{"compound": "lithium magnesium zinc arsenide Li₄Mg₃ZnAs₄", "space_group": "P4̄3m", "method": "PBEsol", "harmonic mean of the directional hole effective masses [m₀]": 0.229, "Hill-averaged shear modulus GH [GPa]": 38.41, "modulus of elasticity (Hill average) [GPa]": 92.25, "maximum zone-centre phonon frequency ω_max of the modelled cell [cm-1]": 402.6, "mixing enthalpy with respect to F4̄3m LiMgAs and F4̄3m LiZnAs [meV per atom]": 12.11, "ν (Hill average)": 0.201}
{"compound": "RbScF2BrCl", "space_group": "I4/mmm", "method": "r2SCAN", "harmonic mean of the directional hole effective masses [m₀]": 1.588, "maximum zone-centre phonon frequency ω_max of the modelled cell [cm-1]": 565.3, "mixing enthalpy with respect to P4/mmm RbScF₂Cl₂ and P4/mmm RbScF₂Br₂ [meV per atom]": 5.211}
{"compound": "Cs2AcLaSe2S2", "space_group": "P2/m", "method": "r2SCAN+SOC", "harmonic mean of the directional hole effective masses [m₀]": 0.660, "mixing enthalpy with respect to P2/m Cs₂AcLaS₄ and P2/m Cs₂AcLaSe₄ [meV per atom]": 12.60}
{"compound": "beryllium copper tin telluride BeCu₂SnTe₄", "space_group": "I4̄", "method": "HLE17", "harmonic mean of the directional hole effective masses [m₀]": 0.208}
{"compound": "PSeCl", "space_group": "R3m", "method": "rev-vdW-DF2", "harmonic mean of the directional hole effective masses [m₀]": 0.713, "Hill-averaged shear modulus GH [GPa]": 17.63, "modulus of elasticity (Hill average) [GPa]": 44.98, "single-crystal elastic constant C11 [GPa]": 94.29, "single-crystal elastic constant C12 [GPa]": 29.40}
{"compound": "Mg1 S4 Te1 Zn4", "space_group": "R3m", "method": "AM05", "harmonic mean of the directional hole effective masses [m₀]": 0.303}
{"compound": "Cd1 Ga2 O6 Si1", "space_group": "R3", "method": "HLE16", "remark": "doubtful", "harmonic mean of the directional hole effective masses [m₀]": 3.102}
{"compound": "Mg3 S3 Te1 Zn1", "space_group": "R3m", "method": "TASK", "remark": "doubtful", "harmonic mean of the directional hole effective masses [m₀]": 0.653}
{"compound": "Cd2 S1 Se2 Sn1", "space_group": "P3m1", "method": "AM05", "harmonic mean of the directional hole effective masses [m₀]": 0.561}
{"compound": "magnesium cadmium mercury telluride MgCdHg₂Te₄", "space_group": "P4̄2m", "method": "SCAN+rVV10", "harmonic mean of the directional hole effective masses [m₀]": 0.111, "mixing enthalpy with respect to P4̄3m MgCd₃Te₄ and P4̄3m MgHg₃Te₄ [meV per atom]": 2.470}
{"compound": "magnesium mercury zinc selenide MgHg₂ZnSe₄", "space_group": "R3m", "method": "r2SCAN+D3(BJ)-ATM", "harmonic mean of the directional hole effective masses [m₀]": 0.149}
{"compound": "HgPbCl6", "space_group": "R-3", "method": "PBEsol", "remark": "doubtful: two programs disagree under PBEsol", "harmonic mean of the directional hole effective masses [m₀]": 1.977}